formula  system  functional  HOMO energy relative to the vacuum level on the atom's side [eV]  absolute LUMO level on the vacuum scale, atom side [eV]
one rhenium atom on an unsupported 1T-PtS2 monolayer with two sulfur vacancies, one on each side, at the closest possible distance  relaxed adsorbed position, 46 atoms per periodic cell of the sheet  HSE06+rVV10 on r2SCAN+rVV10 geometries  -6.08  -4.67
single cadmium adatom on suspended monolayer HfS2 (1T polytype) without defects  relaxed adsorbed position, 48 atoms per periodic cell of the sheet  r2SCAN+rVV10  -5.63  -5.04
one Cd atom on free-standing monolayer 1H-MoSe2 with a vacancy of one Mo and all its six Se neighbours  where it lands, in a periodic sheet of 74 atoms  r2SCAN+rVV10  -5.40  -5.22